DFT results

At the r²SCAN+U shifted to the HSE06 gap level, AuCrO4 in P21/m shows a real part of the refractive index for E ∥ b at 589 nm of 0.29, a principal refractive index at 589 nm (45° from a) of 2.58 and a refractive index at 26° from [001] at a wavelength of 589 nm of 3.29.

According to r²SCAN, RhPt3Sb8 in R-3 has a ρλ product along the least favorable axis of 32.2 ×10⁻¹⁶ Ω m².

At the r²SCAN level, Ga6 La1 Y2 in P6/mmm shows a bulk modulus B_0 of 79 GPa.

At the r²SCAN level, Au2 Pt1 Y1 in I4̄m2 shows a shortest Pt–Au bond length of 2.94 Å and a shortest Y–Au bond length of 2.94 Å.

According to r²SCAN+rVV10, Cs2KHgBr5 in Cmc21 has a potassium electric field gradient (V_zz) of 1.45 ×10²¹ V/m², a quadrupole asymmetry parameter for potassium of 0.52, a modulus of the potassium nuclear quadrupole coupling e²Qq/h of 2.12 MHz and a highest zero-field quadrupole resonance frequency of the K nuclei of 1.11 MHz.

At the r²SCAN level, La5 Sb1 Si2 in I4/mcm shows a DOS at the Fermi level of 0.66 per eV per atom.

At the r²SCAN level, Bi1 Pd4 Pt1 in C2/m shows a ρλ product along the least favorable axis of 18.4 ×10⁻¹⁶ Ω m².

According to r²SCAN, Ni2 Sc1 Zr3 in Pmc2₁ has an absorption cross section per unit volume of a small sphere in water from 400 to 700 nm of 14 μm²/μm³ and an absorption cross section per unit volume of a small sphere in water from 700 to 1350 nm of 4.9 μm²/μm³.

According to r²SCAN, Fe1 Ga2 Pd1 in P4/mmm has a Fe 3d projected DOS at the Fermi level (states/eV per Fe atom) of 0.64, a Pd 4d projected DOS at the Fermi level (states/eV per Pd atom) of 0.16, a Ga 4s projected DOS at the Fermi level (states/eV per Ga atom) of 0.032 and a Ga 4p projected DOS at the Fermi level (states/eV per Ga atom) of 0.15.

At the r²SCAN+U level, LiV4O10 in P1 shows a shortest V–O bond length of 1.58 Å and a shortest Li–O bond length of 2.05 Å.

According to r²SCAN, Zr2NiGeSi in C2/m has a DOS at the Fermi level of 0.61 per eV per atom.

According to r²SCAN+U+rVV10, C18H30Ni2O24Zn in C2 has a C 2p electron count per atom (filled states) of 2.5, a normalized first moment of the occupied C 2p projected density of states about the VBM of -4.93 eV, an O 2p electron count per atom (filled states) of 4.9 and a normalized first moment of the occupied O 2p projected density of states about the VBM of -3.93 eV.